Computed values

| Compound | Symmetry | System | Method | Remark | Result |
|---|---|---|---|---|---|
| tBuCOOH adsorbed on dried amorphous SiO2, with strained, exposed Si and 1.4 free OH per nm² | - | coverage 0.69 per nm², intact | RPBE-D3//r2SCAN+rVV10 | the same calculation in r2SCAN+rVV10 missed its lab check; one small patch, and a learned potential made the glass; the surface is metastable, as it has a lower form; at best metastable, as a reacted form is lower in r2SCAN+rVV10 | ΔE_ads (negative means binding) -1.41 eV |
| BeO | P63mc | (0001) ESF | HSE06 on r2SCAN geometries | not checked against measurements | planar fault energy 133 mJ/m² |
| monoclinic HfO2 | P21/c | tungsten in an interstitial position (W_{i}), charge -3, spin 1/2, about C1 symmetry, nucleus: O with 4 Hf at 2.11 to 2.26 Å, 3.64 Å from the atom with the most spin | HSE06 | this charge is never the stable one | site-projected net spin of p character (PAW sphere) 0.010 electrons |
| clean (100)-oriented TiN surface | - | reaction [C5H7O2]* + Hf(NMe2)4 → NMe2* + [C5H7O2]Hf(NMe2)3* (Hf(NMe2)4 = tetrakis(dimethylamido)hafnium) at a full inhibitor layer of acetylacetone (enol) (bound by Hacac → C5H7O2* + ½ H2; 3.4 per nm²), 1.78 nm² slab cell, gas phase at 10 Pa | transition-state theory on optB88-vdW//r2SCAN+rVV10 | not checked against measurements; from a constrained structure, not a true saddle; its electronic state is in doubt; the final products' energy is unknown; with estimated vibrations | common logarithm of the net per-site reaction rate in s⁻¹ at 150 °C, competition from other reactions ignored -41.6; common logarithm of the net per-site reaction rate in s⁻¹ at 250 °C, competition from other reactions ignored -35.1; common logarithm of the net per-site reaction rate in s⁻¹ at 350 °C, competition from other reactions ignored -30.6 |
| Nb(110) with 3.3×10¹⁴ Cl/cm² on its terrace | - | etch step *NbO + *Cl → NbOCl(g) (the Nb is an adatom, and takes Cl from the terrace), 1.23 nm^2 surface supercell | rev-vdW-DF2//r2SCAN+rVV10 | not checked against measurements; its electronic state is in doubt; the open-shell product is less sure | ΔE to the separated products 5.49 eV |
| Mg and Hf co-doped wurtzite AlN (16.7% and 16.7% of cation sites, respectively) | - | (0001) layer biaxially strained by -2%, one quasi-random Al32Mg8Hf8N48 structure, one polar domain | r2SCAN+rVV10 | not checked against measurements | piezoelectric coefficient e33 1.77 C/m2; piezoelectric coefficient e31 -0.73 C/m2; piezoelectric coefficient e15 -0.44 C/m2; substrate-clamped piezoelectric coefficient (e31,f) -1.50 C/m2 |
| low-density amorphous InGaZnO4 (5.53 g/cm³) | - | O atom (bonded to 3 In and 1 Zn at 2.15 to 2.29 Å), sample 1, generated by quenching, no defect introduced | r2SCAN with semicore states | such values missed their lab check; a learned potential made the glass | electric quadrupole coupling constant C_Q of the O-17 nucleus -1.29 MHz |
| beta-Si3N4 | P63/m | Mn on Si's site, in its lowest form at each charge | DD-r2SCAN | not checked against measurements | V_rel (q = 0) 4.3 Å3 |
| α-Al2O3 | R-3c | copper hopping between interstitial positions, path: the lowest for long-range travel, charge +2 | HSE06 | the supercell may bias an open shell's anisotropy; not checked against measurements | strain derivative of the migration barrier for biaxial strain in the (001) plane (tensile positive) -39 meV/%; minimum strain derivative of the migration barrier over orientations, uniaxial stress along [100] (tensile strain positive) -50 meV/%; maximum strain derivative of the migration barrier over orientations, uniaxial stress along [100] (tensile strain positive) 6 meV/% |
| Gd-doped monoclinic Hf0.5Zr0.5O2 (P21/c) with Gd on 6.25% of cation sites and charge-compensating vacancies on 1.56% of O sites | - | fully relaxed Hf15Zr15Gd2O63 supercell, one special quasi-random structure | LDA | not checked against measurements | smallest of the three pseudocubic lattice parameters 5.107 Å; intermediate pseudocubic lattice parameter 5.168 Å; longest pseudocubic lattice constant 5.262 Å |
| the reaction CH2CHCCH* → CHCHCCH* + H* on Ir(211) | - | - | rev-vdW-DF2 | not checked against measurements | ΔE of reaction with adsorbates at infinite separation -0.20 eV |
| Al | Fm-3m | free-standing 1.15 nm thick (111) film, 5 atomic layers, with 7.3 N atoms/nm² adsorbed in an ordered layer on the top face, 300 K, current along [1-21] | r2SCAN | not checked against measurements | ballistic conductance per width G/W at -0.2 eV relative to the Fermi level 10.9 G₀/nm; ballistic conductance per width G/W at -0.1 eV relative to the Fermi level 12.5 G₀/nm; ballistic conductance per width G/W at +0.1 eV relative to the Fermi level 12.4 G₀/nm; ballistic conductance per width G/W at +0.2 eV relative to the Fermi level 11.3 G₀/nm |